First-principles data

r²SCAN+rVV10 run on α-cristobalite SiO2 (101) with silanol number α_OH = 4.9 nm⁻² (single silanols), surface O atom (bonded to Si, and to Sb of the adsorbate; 0.3 Å below the adsorbate-free surface's top heavy atom) beside the adsorbed product of the step O-SbCl2* + Te(SiMe3)2 → O-SbCl(Te(SiMe3))* + SiMe3Cl (earlier: SbCl3 binds at O-H and loses Cl as HCl), 0.61 nm⁻² coverage (remark: the product may have lower forms) finished: interatomic distance between bonded O and Si atoms = 1.60 Å, d(O–Sb_ads) = 1.95 Å